First-principles data

At the PET-OMat-S (machine-learned potential) level, BC3Nb2Ta2W4 (space group No. 8) shows an incompressibility of 254 GPa.
At the r²SCAN level, Al3RhS6 (space group No. 148) (+0.8% uniaxial strain along [0001]) shows a lattice constant a of 5.997 Å, a lattice parameter c of 16.95 Å, a calculated density of 3.549 g/cc, an average nearest-neighbor distance of 2.384 Å, a minimum first-shell coordination distance d_min of S of 2.379 Å and a longest S–X distance (X = first-shell neighbor) of 2.444 Å.
At the r2SCAN+SOC level, IrMgPtSc (space group No. 216) (remark: doubtful) shows a D(E) averaged from about 0.2 eV below to about 0.2 eV above EF of 0.229 states/eV per atom.
At the HISS level, Al2CdZn2 (space group No. 139) (on the lattice of Zn2InAl2) shows a D(E) averaged from about 0.2 eV below to about 0.2 eV above EF of 0.305 states/eV per atom.